First-principles data

[B3LYP-D3(BJ) saddle energies with OrbMol vibrations in transition-state theory] (CH3)2BSCH3 (T = 150 °C): log10 of the selectivity for oxide = 0.52
[B3LYP-D3(BJ) energies with OrbMol vibrations in transition-state theory] B(CF3)Cl2, 200 °C: log10 of the selectivity for oxide = -3.31
[B3LYP-D3(BJ) energies with OrbMol vibrations in transition-state theory] SiH3(NCC(F)(F)F), 200 °C: log10 of the selectivity for oxide = 4.09
[B3LYP-D3(BJ) energies with OrbMol vibrations in transition-state theory] trimethyl trithioborate (100 °C): log10 of the selectivity for oxide = -0.43